Calculated properties

formula	method	result
ScAlN$_2$ (010) (Pmc2$_1$) [wurtzite (10-10)]/Mg$_2$SiO$_4$ (010) (Pnma) interface, fit 2	r2SCAN+rVV10	work of interfacial separation 2.15 J/m^2; minimum distance across the interface d$_{min}$ 2.08 Å; dipole-induced potential shift at the interface -0.142 eV
Sn (100) (I4$_1$/amd)/AcH$_2$ (110) (Fm$\bar{3}$m) interface	r2SCAN+rVV10	work of interfacial separation 1.21 J/m^2; minimum distance across the interface d$_{min}$ 3.20 Å; ΔΦ (film relative to the substrate) 2.28 eV